{"compound": "the gas-phase abstraction V(N(CH3)2)4 + H → V(CH3NCH2)(N(CH3)2)3 + H2", "method": "transition-state theory with Eckart tunneling on PW6B95-D3(BJ)//ωB97X-D3(BJ)", "remark": "not checked against measurements", "log10 of the rate constant in cm³ molecule⁻¹ s⁻¹ (100 °C, high-pressure limit)": -10.4, "log10 of the rate constant in cm³ molecule⁻¹ s⁻¹ (200 °C, high-pressure limit)": -10.3, "log10 of the rate constant in cm³ molecule⁻¹ s⁻¹ (300 °C, high-pressure limit)": -10.2, "log10 of the rate constant in cm³ molecule⁻¹ s⁻¹ (400 °C, high-pressure limit)": -10.1}
{"compound": "gas-phase silylation Cu(dmap)2 + Si2H6 → Cu(SiH3)(dmap) + SiH3OCH(CH2N(CH3)2)(CH3)", "system": "dmap: 1-dimethylamino-2-propoxide", "method": "transition-state theory with Eckart tunneling on PBE0-D3(BJ)//ωB97X-D3(BJ)", "remark": "not checked against measurements", "log10 of the rate constant in cm³ molecule⁻¹ s⁻¹ (100 °C, high-pressure limit)": -20.3, "log10 of the rate constant in cm³ molecule⁻¹ s⁻¹ (200 °C, high-pressure limit)": -19.3, "log10 of the rate constant in cm³ molecule⁻¹ s⁻¹ (300 °C, high-pressure limit)": -18.7, "log10 of the rate constant in cm³ molecule⁻¹ s⁻¹ (400 °C, high-pressure limit)": -18.2}
{"compound": "gas-phase reaction WH(O)Cl3 + H2 → WH2(O)Cl2 + HCl", "method": "transition-state theory with Eckart tunneling on PW6B95-D3(BJ)//ωB97X-D3(BJ) (ωB97X-V for some structures)", "remark": "the same calculation in ωB97M-V missed its lab check on rates", "log10 of the rate constant in cm³ molecule⁻¹ s⁻¹ (100 °C, high-pressure limit)": -28.3, "log10 of the rate constant in cm³ molecule⁻¹ s⁻¹ (200 °C, high-pressure limit)": -24.9, "log10 of the rate constant in cm³ molecule⁻¹ s⁻¹ (300 °C, high-pressure limit)": -22.7, "log10 of the rate constant in cm³ molecule⁻¹ s⁻¹ (400 °C, high-pressure limit)": -21.1}
{"compound": "the gas-phase protolysis GeCl2(OCH3)2 + CH3OH → GeCl(OCH3)3 + HCl", "method": "transition-state theory with Eckart tunneling on PW6B95-D3(BJ)//ωB97X-D3(BJ)", "remark": "the same calculation in ωB97M-V missed its lab check on rates", "log10 of the rate constant in cm³ molecule⁻¹ s⁻¹ (100 °C, high-pressure limit)": -23.2, "log10 of the rate constant in cm³ molecule⁻¹ s⁻¹ (200 °C, high-pressure limit)": -21.4, "log10 of the rate constant in cm³ molecule⁻¹ s⁻¹ (300 °C, high-pressure limit)": -20.2, "log10 of the rate constant in cm³ molecule⁻¹ s⁻¹ (400 °C, high-pressure limit)": -19.3}